Simulation summary

LaFeSi2 (Cmcm), (100) surface, 10.3 Å film | r²SCAN | surface energy 1.28 J m-2
HfMgZn₁₁ (P1̄, no. 2), Cd_Zn (site 5 of 7), sublattice concentration 1/22 | HSE | D(E) averaged from about 0.4 eV below to about 0.4 eV above EF 0.201 states/eV per atom
Al₅Co (I4/mcm, no. 140) | optB86b-vdW | D(E) averaged from about 0.4 eV below to about 0.4 eV above EF 0.329 states/eV per atom
CCr₂Lu₂Si₂ (Fmmm, no. 69) | r²SCAN | mean atomic volume 15.2 A^3/atom